Simulation summary

We ran ωB97M-V//ωB97X-D3(BJ) on the reaction GeH2(PH3)(g) + e⁻ → GeH2⁻(g) + PH3⁺(g) + e⁻ (remark: not checked against measurements) and found that its thermochemical threshold energy at 0 K is 9.59 eV.

We ran PBE0-D3(BJ)//ωB97X-D3(BJ) on the gas-phase dissociative ionization e⁻ + AlCl3(CO) → AlCl3⁺ + CO + 2 e⁻ (remark: not checked against measurements) and found that its thermochemical threshold energy at 0 K is 11.76 eV.